DFT results

antipolar orthorhombic (Pbca) HfO2 with Sr on 6.25% of the cation sites and compensating vacancies on 3.12% of the O sites, clamped to the polar phase's (001) plane at +2% biaxial strain, in its own lowest orientation, one quasi-random Hf30Sr2O62 cell
functional: r²SCAN+rVV10
volume per cation site: 34.09 Å³
mean in-plane stress (positive if tensile): 5.3 GPa

layered hexagonal Al0.75Sc0.25N co-doped with 2.08 cat% Mg and 2.08 cat% Si, held flat, stress-free, Al34Sc12SiMgN48 SQS supercell, one configuration
functional: r²SCAN+rVV10
volume per cation site: 21.20 Å³
c/a ratio: 1.249

tetragonal (P42/nmc) Hf0.5Zr0.5O2 with Y on 3.12% of the cation sites and P on 3.12% of the cation sites, stress-free, one quasi-random Hf15Zr15YPO64 cell
functional: r²SCAN+rVV10
volume per cation site: 33.36 Å³

HfO2:Al (Pca2₁, 12.5% cation-site substitution, 3.12% of O sites vacant for charge balance), on a (111) polar-phase template at 0% epitaxial strain, in its own energetically favored orientation, one Hf28Al4O62 quasirandom configuration
functional: r²SCAN+rVV10
volume per cation site: 32.69 Å³
mean in-plane stress (positive if tensile): -0.9 GPa

indium-doped wurtzite ZnO (8.33% of the cation sites) with 4.17% compensating cation vacancies, stress-free, Zn42In4O48 SQS supercell, one configuration
functional: r²SCAN+rVV10
volume per cation site: 23.85 Å³
c/a ratio: 1.579
mean internal parameter u: 0.3928

ZrO2, polar orthorhombic phase (Pca21), (101)-oriented layer strained biaxially by -3%, whole-crystal polarization flip where former spacer layers turn polar and former polar layers turn into spacers
functional: r²SCAN+rVV10
volume per cation site (at the transition state): 33.87 Å³
calculated band gap (at the transition state): 4.6 eV

ZrO2:Zn (Pca2₁, 3.12% cation-site substitution, 1.56% of O sites vacant for charge balance), film orientation (001), biaxial strain 0%, one Zr31ZnO63 SQS, switching path: uniform, via tetragonal
functional: r²SCAN+rVV10
volume per cation site (at the transition state): 33.93 Å³
calculated band gap (at the transition state): 4.2 eV

Hf0.5Zr0.5O2, polar orthorhombic phase (Pca21), (101) film with εxx = εyy = -2% in the film plane, one Hf16Zr16O64 SQS supercell, homogeneous reversal, former spacer layers carrying the polarization afterwards and former polar layers acting as spacers
functional: r²SCAN+rVV10
volume per cation site (at the transition state): 34.19 Å³
calculated band gap (at the transition state): 4.8 eV